DFT results

LaScAl2O6 (I-42m)
functional: DFT (PBEsol)
mh* (harmonic average over directions): 1.035 m₀

Ba2AgSb (Fm-3m), +3% biaxial strain in the (001) plane, other dimensions held
functional: PBE0
calculated band-gap energy: 0.93 eV

MgNi4S6 (R-3), under uniaxial strain of -0.5% in the [0001] direction
functional: DFT (r2SCAN)
length of lattice vector a: 5.881 Å
unit-cell parameter c: 16.11 Å
ρ: 4.661 g/cm³
mean distance to the closest neighbouring atom: 2.315 Å
shortest S–neighbor distance in the first coordination shell: 2.293 Å
longest S bond length in the first coordination shell: 2.476 Å

WC-type NNb, biaxial ε∥ = +0.75%, (11-20) plane
functional: DFT (PBE)
length of lattice vector a: 2.973 Å
unit-cell parameter c: 2.903 Å
ρ: 8.037 g/cm³
mean distance to the closest neighbouring atom: 2.241 Å
shortest N–neighbor distance in the first coordination shell: 2.241 Å
longest N bond length in the first coordination shell: 2.250 Å
experimental value: unstrained NNb (WC type, P-6m2): a = 2.95, c = 2.772 Å (N-deficient, NbN0.80-NbN0.90); unstrained NNb (cubic, Fm-3m): density = 8.47 g/cm³ (298 K)

MgO3Sn2, isolated sheet, uniaxial strain of +2% parallel to the shortest primitive vector
functional: PET-OMAD-S (machine-learned potential)
E_strain: 3.445 meV per atom
uniaxial stress (tension positive): 1.472 N/m

As5Co6Ho2 (I4/mmm)
functional: DFT (PBE)
cell volume per atom: 15.1 Å3/atom

N8Si3Zr3 (Pm), lattice parameters set to Ge3Si3N8 values
functional: DFT (PBE)
mean distance to the closest neighbouring atom: 1.780 Å
average Zr-site bond length (4 nearest neighbors): 2.009 Å

CHf2N (C2/m), ordered P-3m1 structure
functional: DFT (r2SCAN)
density of states within about 0.4 eV of the Fermi energy: 0.270 states/eV per atom

AlB2GaN4 (Cm), biaxial ε∥ = -2%, (100) plane
functional: HSE06@PBE
calculated minimum vertical band gap: 5.476 eV

BaO6PbSn2 (Amm2), biaxial ε∥ = +1%, (001) plane
functional: PET-OMAD-S+D3(BJ) (machine-learned potential)
cell volume per atom: 13.8 Å3/atom

HfPtS4 (P3m1)
functional: r2SCAN+D3(BJ)
ρ: 6.661 g/cm³
mean distance to the closest neighbouring atom: 2.459 Å
length of lattice vector a: 3.575 Å
unit-cell parameter c: 11.30 Å
average Pt-site bond length (6 nearest neighbors): 2.394 Å

Cu3O5Zn2 (R-3m)
functional: DFT (PBE)
ρ: 6.766 g/cm³
mean distance to the closest neighbouring atom: 2.139 Å
length of lattice vector a: 3.034 Å
unit-cell parameter c: 37.07 Å
average Cu-site bond length (6 nearest neighbors): 2.144 Å

ordered Cd0.5Zn0.5Se (P3m1)
functional: DFT (r2SCAN)
lowest zone-centre optic mode frequency (negative when imaginary): 42.43 cm^-1

C3Si2Ti (P3m1), biaxial ε∥ = -4.5%, (0001) plane
functional: DFT (PBEsol)
conduction-band effective mass: 0.67 m₀

Ge3SiO8 (Cmmm)
functional: rigid-ion Morse (force field)
E − E(Immm ordering): -1.157 meV per atom

S6TeW (R-3)
functional: PET-OMAD-S (machine-learned potential)
B0: 56 GPa